| Crystal | System | Method | Remark | Result |
|---|---|---|---|---|
| gaseous OsO2F2 | name: difluorodioxoosmium | ωB97M-V//ωB97X-D3(BJ) | - | Os 5d AO contribution to the ionized MO (vertical ionization) 58 %; F 2p AO contribution to the ionized MO (vertical ionization) 20 %; O 2p AO contribution to the ionized MO (vertical ionization) 14 %; Os 6s AO contribution to the ionized MO (vertical ionization) 6 %; RMS radius of the orbital vacated by vertical ionization 1.4 Å |
| gaseous OsI | name: osmium monoiodide | ωB97M-V//ωB97X-D3(BJ) | not a one-electron transition, so may not be a spectrum's first strong band | Os 5d AO contribution to the ionized MO (vertical ionization) 79 %; I 5p AO contribution to the ionized MO (vertical ionization) 20 %; RMS radius of the orbital vacated by vertical ionization 1.6 Å |